Q: What does DFT (PBEsol) give for diffusion of the interstitial N along the Σ7 (321)[-111] symmetric tilt grain boundary in CsCl-type NiAl (remark: not checked against measurements)?
A: The ΔE$_m$ ([$\bar{1}$11]) is 0.69 eV, the ΔE$_m$ ([1$\bar{4}$5]) is 1.59 eV, the lowest-direction migration energy relative to bulk is 0.18 eV and the migration barrier in the easiest direction minus the bulk's, plus the segregation energy is -0.90 eV.